Computed values

[r²SCAN] HoTaO4 (P2/c) (remark: without LO-TO splitting): highest zone-center phonon = 819 cm⁻¹
[r²SCAN] Cs₃BeI₅ (I4/mcm, tetragonal): formation energy = -1.46 eV per atom
[r²SCAN+rVV10] Bi₂ScO₄Cl (P4/mmm, tetragonal): formation energy = -2.21 eV per atom
[r²SCAN] Mg₂Pt (P4/mmm, tetragonal): volume = 20.1 Å³ per atom